| Crystal | Case | Method | Remark | m_Hirshfeld(Zr) [μ_B] | N↑ − N↓ [μ_B] |
|---|---|---|---|---|---|
| single Zr adatom on suspended graphene with a Stone–Wales (55-77) defect | at the saddle point for penetration through the sheet | r2SCAN+rVV10 | the atom heals the defect; the spin state depends on the k-mesh | 0.00 | 1.03 |